MgZnTeSe [P3m1], start: r²SCAN by GW (G0W0@r²SCAN) => calculated energy band gap 3.02 eV
Ba2MnO3 [C2/c] by HSE06 hybrid DFT => calculated energy band gap 3.52 eV
orthorhombic Gd2TiO5, interstitial K atom by r2SCAN meta-GGA (remark: may include the filling of a band) => binding energy E_b of one inserted K atom -1.87 eV, voltage for inserting one potassium atom -1.87 V
Lu3Al5O12 [Ia-3d] by r2SCAN meta-GGA => ρ_calc 6.72 g/cm3, formation energy ΔE_cp relative to the most competing phases -22 meV atom⁻¹, cohesive energy 6.81 eV/atom [measured: density 6.73 g/cm³ (garnet, single crystal)]
Ag2InGaTe2Se2 [C2], interstitial O atom by the study of a defect (r²SCAN+rVV10, against HSE06's band edges) => mid-gap defect formation energy in the most favourable chemical-potential limit 1.69 eV, interstitial E_f at E_F = E_g/2 (elemental chemical potential) -1.07 eV
In8As8SeS31 [P1] by HSEsol => formation energy -0.28 eV/atom
BiGaO4 [P2/c] by the study of doping limits (r²SCAN, against HSE06's band edges) => p-type Fermi-level pinning energy above the valence-band maximum 1.45 eV, E_C − E_F at the n-type doping limit -1.61 eV
Bi10Te3 [R-3m] by r²SCAN+rVV10 => ρ_calc 8.94 g/cm3, formation energy ΔE_cp relative to the most competing phases 6 meV atom⁻¹, cohesive energy 2.64 eV/atom, density of states at the Fermi energy 0.06 per eV per atom
CdAs2O6 (10-12) [P-31m], on: cation by r2SCAN meta-GGA => NH3 adsorption energy at a metal or metalloid cation site -1.39 eV
YbAl3(BO3)4 [R32] by r2SCAN meta-GGA => elongation of the equilibrium morphology 1, particle flatness (Wulff model) 1.58, area-weighted mean surface energy from the Wulff construction 1.014 J/m2, formation energy of a 5-nanometer particle -2.929 eV/atom
Ti6CO2 [P-31m], interstitial He by r2SCAN meta-GGA => binding energy E_b of one inserted He atom -2.57 eV, relaxation volume of one He interstitial 3.1 Å³, difference in total cell magnetic moment (with minus without one interstitial He atom) 0.00 μ_B
Sm3Au3Sb4 (100) [I-43d] by r²SCAN+rVV10 => γ_surf 1.29 J/m2
Nd8Cr7SbO24 [P-1] by r²SCAN+U (remark: 4f moments left out) => net magnetization 0.07 μB per atom
Cd2Si2AsP3 [C2] by r2SCAN meta-GGA => V/N 21.8 Å^3/atom
CaGa2S4 [Cccm] by the study of doping limits (r²SCAN+rVV10, against HSE06's band edges) => E_C − E_F at the n-type doping limit 0.93 eV, p-type Fermi-level pinning energy above the valence-band maximum 0.58 eV
Mg2GeSiN4 [Pmn21], interstitial Cu by the study of a defect (r²SCAN, against HSE06's band edges) => mid-gap defect formation energy in the most favourable chemical-potential limit 4.03 eV, interstitial E_f at E_F = E_g/2 (elemental chemical potential) 4.03 eV